Crystal; Space group; Method; Result
I6 Mn1 Zr1; P-31c; r²SCAN+U+rVV10; "Zr quadrupolar coupling constant C_Q (absolute value) 1.51 MHz; highest nuclear quadrupole resonance frequency of zirconium 0.452 MHz; principal component of the electric field gradient at the iodine site -20.1 ×10²¹ V/m²; iodine electric field gradient (EFG) asymmetry parameter 0.49; I quadrupolar coupling constant C_Q (absolute value) 334 MHz; highest nuclear quadrupole resonance frequency of iodine 96.1 MHz"
Li3CmS3; R-3; r2SCAN; "S quadrupolar coupling constant C_Q (absolute value) 2.53 MHz; highest nuclear quadrupole resonance frequency of sulfur 1.28 MHz"
Ac2 Cs1 Li1 S4; Cmcm; r²SCAN+rVV10; "Li quadrupolar coupling constant C_Q (absolute value) 0.053 MHz; highest nuclear quadrupole resonance frequency of lithium 0.028 MHz; principal component of the electric field gradient at the actinium site 7.20 ×10²¹ V/m²; actinium electric field gradient (EFG) asymmetry parameter 0.30"
C30H22Cl2N2O4Pt; P-1; r²SCAN+rVV10; "Cl quadrupolar coupling constant C_Q (absolute value) 40.5 MHz; highest nuclear quadrupole resonance frequency of chlorine 20.3 MHz"
BiMgO(PO4); P21/c; r2SCAN; "Mg quadrupolar coupling constant C_Q (absolute value) 4.26 MHz; highest nuclear quadrupole resonance frequency of magnesium 1.14 MHz; principal component of the electric field gradient at the phosphorus site -0.68 ×10²¹ V/m²; phosphorus electric field gradient (EFG) asymmetry parameter 0.47"
Cl6 Cs4 Mg1; R-3c; r²SCAN+rVV10; "Cl quadrupolar coupling constant C_Q (absolute value) 9.15 MHz; highest nuclear quadrupole resonance frequency of chlorine 4.60 MHz"
Bi2 La4 Ru1; I4/mmm; r²SCAN+rVV10; "Bi quadrupolar coupling constant C_Q (absolute value) 159 MHz; highest nuclear quadrupole resonance frequency of bismuth 26.6 MHz"
Bi2 Hf1 Mg1 Ni2; I-42d; r2SCAN; "Hf quadrupolar coupling constant C_Q (absolute value) 88.6 MHz; highest nuclear quadrupole resonance frequency of hafnium 19.0 MHz; principal component of the electric field gradient at the nickel site 2.77 ×10²¹ V/m²; nickel electric field gradient (EFG) asymmetry parameter 0.52; Ni quadrupolar coupling constant C_Q (absolute value) 10.8 MHz; highest nuclear quadrupole resonance frequency of nickel 5.66 MHz"
Cd1 Gd1 O7 Sb1 Ti1; Imma; r2SCAN; "Sb quadrupolar coupling constant C_Q (absolute value) 98.5 MHz; highest nuclear quadrupole resonance frequency of antimony 28.0 MHz"
B6 Co12 Sr1; R-3m; r2SCAN; "B quadrupolar coupling constant C_Q (absolute value) 0.681 MHz; highest nuclear quadrupole resonance frequency of boron 0.355 MHz"
Cs2 Hg3 S8 Ti2; P-1; r²SCAN+rVV10; "Ti quadrupolar coupling constant C_Q (absolute value) 7.54 MHz; highest nuclear quadrupole resonance frequency of titanium 1.52 MHz"
BaMgTaN3; Cmcm; r2SCAN; "Mg quadrupolar coupling constant C_Q (absolute value) 2.83 MHz; highest nuclear quadrupole resonance frequency of magnesium 0.839 MHz; principal component of the electric field gradient at the tantalum site 19.4 ×10²¹ V/m²; tantalum electric field gradient (EFG) asymmetry parameter 0.12; Ta quadrupolar coupling constant C_Q (absolute value) 1486 MHz; highest nuclear quadrupole resonance frequency of tantalum 318 MHz"